SrLaAuS3 in Cmcm, electrons by HSE06 + spin-orbit coupling -> Seebeck coefficient at 300 K (doping 1e+18 per cm³) -356 μV/K, Seebeck coefficient at 300 K (doping 1e+19 per cm³) -186 μV/K, Seebeck coefficient at 300 K (doping 1e+20 per cm³) -108 μV/K, Seebeck coefficient at 300 K (doping 1e+21 per cm³) -39 μV/K
La$_{2}$Te$_{4}$O$_{11}$ in C2/c, n-type conduction by r2SCAN + spin-orbit coupling -> Seebeck coefficient at 300 K (doping 1e+18 per cm³) -645 μV/K, Seebeck coefficient at 300 K (doping 1e+19 per cm³) -446 μV/K, Seebeck coefficient at 300 K (doping 1e+20 per cm³) -249 μV/K, Seebeck coefficient at 300 K (doping 1e+21 per cm³) -64 μV/K
AgZnPS$_{4}$ in I-4, n-type conduction by HSE06 + spin-orbit coupling -> Seebeck coefficient at 300 K (doping 1e+18 per cm³) -621 μV/K, Seebeck coefficient at 300 K (doping 1e+19 per cm³) -429 μV/K, Seebeck coefficient at 300 K (doping 1e+20 per cm³) -265 μV/K, Seebeck coefficient at 300 K (doping 1e+21 per cm³) -123 μV/K
BiCu$_{2}$AlSe$_{4}$ in I-42m, n-type conduction by r2SCAN + spin-orbit coupling (remark: The undoped crystal's own electrons and holes change the coefficient by 10 μV/K or more up to 10¹⁹ per cm³ at 300 K, up to 10²⁰ at 600 K and up to 10²⁰ at 900 K, and the second set's often at heavier doping and lower temperature too. Those values, of which some even have their sign reversed, hang on the gap, and on giving electrons and holes the same relaxation time. r2SCAN usually makes a gap too narrow. HSE06 gives these bands a gap of 0.38 eV) -> Seebeck coefficient at 300 K (doping 1e+18 per cm³) 63 μV/K, Seebeck coefficient at 300 K (doping 1e+19 per cm³) -181 μV/K, Seebeck coefficient at 300 K (doping 1e+20 per cm³) -111 μV/K, Seebeck coefficient at 300 K (doping 1e+21 per cm³) -29 μV/K
K$_{2}$Sn(NH$_{2}$)$_{6}$ in R-3, n-type conduction by r2SCAN + spin-orbit coupling -> Seebeck coefficient at 300 K (doping 1e+18 per cm³) -392 μV/K, Seebeck coefficient at 300 K (doping 1e+19 per cm³) -202 μV/K, Seebeck coefficient at 300 K (doping 1e+20 per cm³) -63 μV/K
strontium hafnate in Cmcm, n-type conduction by r2SCAN + spin-orbit coupling -> Seebeck coefficient at 300 K (doping 1e+18 per cm³) -451 μV/K, Seebeck coefficient at 300 K (doping 1e+19 per cm³) -258 μV/K, Seebeck coefficient at 300 K (doping 1e+20 per cm³) -101 μV/K, Seebeck coefficient at 300 K (doping 1e+21 per cm³) -41 μV/K
tetragonal TlS in I4/mcm, holes by HSE06 + spin-orbit coupling -> Seebeck coefficient at 300 K (doping 1e+18 per cm³) 410 μV/K, Seebeck coefficient at 300 K (doping 1e+19 per cm³) 219 μV/K, Seebeck coefficient at 300 K (doping 1e+20 per cm³) 71 μV/K
La2P3N7 in C2/c, holes by HSE06 + spin-orbit coupling -> Seebeck coefficient at 300 K (doping 1e+18 per cm³) 608 μV/K, Seebeck coefficient at 300 K (doping 1e+19 per cm³) 413 μV/K, Seebeck coefficient at 300 K (doping 1e+20 per cm³) 242 μV/K, Seebeck coefficient at 300 K (doping 1e+21 per cm³) 128 μV/K
barium hexafluorogermanate in R-3m, n-type conduction by r2SCAN + spin-orbit coupling -> Seebeck coefficient at 300 K (doping 1e+18 per cm³) -429 μV/K, Seebeck coefficient at 300 K (doping 1e+19 per cm³) -236 μV/K, Seebeck coefficient at 300 K (doping 1e+20 per cm³) -82 μV/K
K$_{2}$Sn$_{2}$S$_{5}$ in C2/c, n-type conduction by HSE06 + spin-orbit coupling -> Seebeck coefficient at 300 K (doping 1e+18 per cm³) -411 μV/K, Seebeck coefficient at 300 K (doping 1e+19 per cm³) -248 μV/K, Seebeck coefficient at 300 K (doping 1e+20 per cm³) -142 μV/K, Seebeck coefficient at 300 K (doping 1e+21 per cm³) -37 μV/K
AgAlSiS4 in I-4, electrons by r2SCAN + spin-orbit coupling -> Seebeck coefficient at 300 K (doping 1e+18 per cm³) -440 μV/K, Seebeck coefficient at 300 K (doping 1e+19 per cm³) -254 μV/K, Seebeck coefficient at 300 K (doping 1e+20 per cm³) -138 μV/K, Seebeck coefficient at 300 K (doping 1e+21 per cm³) -52 μV/K
CoSbP in P2$_{1}$/c, p-type carriers by HSE06 + spin-orbit coupling -> Seebeck coefficient at 300 K (doping 1e+18 per cm³) 442 μV/K, Seebeck coefficient at 300 K (doping 1e+19 per cm³) 253 μV/K, Seebeck coefficient at 300 K (doping 1e+20 per cm³) 87 μV/K, Seebeck coefficient at 300 K (doping 1e+21 per cm³) 36 μV/K
bismuth diselenide in C2/m, p-type carriers by HSE06 + spin-orbit coupling -> Seebeck coefficient at 300 K (doping 1e+18 per cm³) 487 μV/K, Seebeck coefficient at 300 K (doping 1e+19 per cm³) 308 μV/K, Seebeck coefficient at 300 K (doping 1e+20 per cm³) 173 μV/K, Seebeck coefficient at 300 K (doping 1e+21 per cm³) 46 μV/K
lanthanum niobate in P2/c, p-type carriers by HSE06 + spin-orbit coupling -> Seebeck coefficient at 300 K (doping 1e+18 per cm³) 604 μV/K, Seebeck coefficient at 300 K (doping 1e+19 per cm³) 407 μV/K, Seebeck coefficient at 300 K (doping 1e+20 per cm³) 223 μV/K, Seebeck coefficient at 300 K (doping 1e+21 per cm³) 100 μV/K
ZnIn$_{2}$SeS$_{3}$ in P1, n-type conduction by r2SCAN + spin-orbit coupling -> Seebeck coefficient at 300 K (doping 1e+18 per cm³) -290 μV/K, Seebeck coefficient at 300 K (doping 1e+19 per cm³) -119 μV/K, Seebeck coefficient at 300 K (doping 1e+20 per cm³) -32 μV/K
brenkite (Ca$_{2}$(CO$_{3}$)F$_{2}$), p-type carriers by HSE06 + spin-orbit coupling (remark: The holes are so heavy that they may hop rather than move in bands, which the calculation assumes) -> Seebeck coefficient at 300 K (doping 1e+18 per cm³) 854 μV/K, Seebeck coefficient at 300 K (doping 1e+19 per cm³) 655 μV/K, Seebeck coefficient at 300 K (doping 1e+20 per cm³) 457 μV/K, Seebeck coefficient at 300 K (doping 1e+21 per cm³) 258 μV/K